Calculated properties

Calculations on Sc-doped wurtzite AlN with Sc on 8.33% of cation sites ((0001) thin film under +3% biaxial strain, one quasirandom Al44Sc4N48 supercell) with r2SCAN+rVV10 yield an average effective coordination number of Al of 4.0, a d_mean(Al), bond length of 1.920 angstrom, an average effective coordination number of Sc of 4.1, a d_mean(Sc), bond length of 2.092 angstrom, an average effective coordination number of N of 3.9 and a d_mean(N), bond length of 1.929 angstrom. Calculations on wurtzite AlN with Zr on 6.25% of the cation sites and compensating vacancies on 2.08% of the cation sites ((0001) film at +2% biaxial strain, one quasi-random Al44Zr3N48 cell) with r2SCAN+rVV10 yield an average effective coordination number of Al of 4.0, a d_mean(Al), bond length of 1.910 angstrom, an average effective coordination number of Zr of 4.0, a d_mean(Zr), bond length of 2.078 angstrom, an average effective coordination number of N of 3.9 and a d_mean(N), bond length of 1.916 angstrom.